## HfTi<sub>4</sub>Se<sub>10</sub> in P-3m1, no. 164, +2.4% biaxial (0001) strain at constant perpendicular cell length
PBE+D3(BJ) results
average nearest-neighbour interatomic distance: 2.588 Å
minimum first-shell coordination distance d<sub>min</sub> of Ti: 2.572 Å
d<sub>max</sub> from Ti to its first coordination shell: 2.574 Å

## In6AsSb5 in Cm, on the lattice of Ga6AsSb5
DFT-PBEsol results
average nearest-neighbour interatomic distance: 2.960 Å
average nearest-neighbor distance at the 4-coordinate In site: 2.996 Å

## Ir<sub>2</sub>Cu in I4/mcm, no. 140, +2% biaxial (001) strain at constant perpendicular cell length
DFT-PBEsol results
average nearest-neighbour interatomic distance: 2.409 Å
minimum first-shell coordination distance d<sub>min</sub> of Ir: 2.534 Å
d<sub>max</sub> from Ir to its first coordination shell: 2.860 Å

## MoCrTe<sub>4</sub> in P-6m2, no. 187, applied [11-20]–[1-100] shear of +2.25%
rev-vdW-DF2 results
average nearest-neighbour interatomic distance: 2.704 Å
minimum first-shell coordination distance d<sub>min</sub> of Cr: 2.675 Å
d<sub>max</sub> from Cr to its first coordination shell: 2.686 Å

## Ba<sub>2</sub>TiSnO<sub>6</sub> in P4/mmm, no. 123, at the lattice parameters of Sr<sub>2</sub>TiSnO<sub>6</sub>
DFT-PBE results
average nearest-neighbour interatomic distance: 2.151 Å
average nearest-neighbor distance at the 12-coordinate Ba site: 2.850 Å

## Sc<sub>4</sub>InN<sub>5</sub> in I4/mmm, no. 139, uniaxially strained by +3% along [110], zero transverse strain
DFT-PBEsol results
average nearest-neighbour interatomic distance: 2.222 Å
minimum first-shell coordination distance d<sub>min</sub> of Sc: 2.197 Å
d<sub>max</sub> from Sc to its first coordination shell: 2.320 Å

## delafossite CuTaN<sub>2</sub>, +1.6% biaxial (10-10) strain at constant perpendicular cell length
DFT-r2SCAN results
average nearest-neighbour interatomic distance: 1.941 Å
minimum first-shell coordination distance d<sub>min</sub> of Ta: 2.108 Å
d<sub>max</sub> from Ta to its first coordination shell: 2.122 Å

## GaSe, 2D form
DFT-PBEsol results
average nearest-neighbour interatomic distance: 2.448 Å
height difference Δz between the highest and lowest atoms: 5.303 Å
a-axis length: 3.758 Å
unit-cell edge length b: 22.15 Å
average nearest-neighbor distance at the 3-coordinate Se site: 2.476 Å

## TaGeSi in P4/mmm, on the lattice of WGeSi
DFT-PBEsol results
average nearest-neighbour interatomic distance: 2.635 Å
average nearest-neighbor distance at the 10-coordinate Ta site: 2.664 Å

## Co2GaAl in P4/mmm, +2% biaxial strain in the (110) plane, other dimensions held
DFT-PBE results
average nearest-neighbour interatomic distance: 2.504 Å
minimum first-shell coordination distance d<sub>min</sub> of Co: 2.502 Å
d<sub>max</sub> from Co to its first coordination shell: 2.542 Å

## CaCdCl<sub>4</sub>, 2D form, uniaxial strain of +3% in the sheet plane, transverse to the shortest primitive vector, no Poisson relaxation
DFT-PBE results
average nearest-neighbour interatomic distance: 2.704 Å
height difference Δz between the highest and lowest atoms: 2.824 Å
minimum first-shell coordination distance d<sub>min</sub> of Cl: 2.688 Å
d<sub>max</sub> from Cl to its first coordination shell: 2.812 Å

## Sc<sub>6</sub>InN<sub>7</sub> in C2/m, no. 12, applied [010]–[100] shear of +6.75%
DFT-PBE results
average nearest-neighbour interatomic distance: 2.213 Å
minimum first-shell coordination distance d<sub>min</sub> of In: 2.268 Å
d<sub>max</sub> from In to its first coordination shell: 2.363 Å